[r²SCAN] (001) tetragonal NbPtAu surface (P4/nmm): surface energy = 0.96 J/m²
[r2SCAN+rVV10] (0001) rhombohedral TlPb2Cl2F5 surface (R3m): surface energy = 0.10 J/m²